{"compound": "amorphous-phase GeS2", "system": "one Xe atom, TS geometry at one supercell's bottleneck, centred 2.39 Å from the nearest atom of the empty host, with a closest Xe–S contact of 3.21 Å", "method": "r2SCAN+rVV10", "remark": "a learned potential made the glass; the top is approximate, as no saddle converged", "net Bader charge of the xenon atom [e]": 0.03, "Δr_max of the host atoms [Å]": 1.29, "E_strain (glass) [eV]": 0.72}